Crystal; Method; Remark; Activation barrier from the adsorbed reactant [eV]
*COH → *CO + *H over Ru(10-11); r²SCAN+rVV10//rev-vdW-DF2; the same calculation in rev-vdW-DF2 missed its lab check; 1.03